Calculated properties

At the WC level, hexagonal VB2 (+1.6% uniaxial strain along [1-100]) shows a density of states N(E) averaged over approximately EF ± 0.2 eV of 0.411 states/eV per atom and a Fermi velocity averaged over the Fermi surface of 4.833 10⁵ m/s.
At the PBEsol level, ordered Mg0.5Zn0.5O (No. 8) (-2.4% uniaxial strain along [010]) (remark: doubtful) shows a hole effective mass mh* harmonically averaged over directions of 0.848 m_e.
At the LDA level, ordered Sn0.5Si0.5C (No. 156) (remark: without LO-TO splitting) shows a top zone-centre optical mode of 852 cm-1.
At the PBE level, a two-dimensional structure of Sn2NBr (+1.6% uniaxial strain in its plane, at right angles to a shortest lattice vector) (remark: doubtful) shows a hole effective mass mh* harmonically averaged over directions of 0.321 m_e.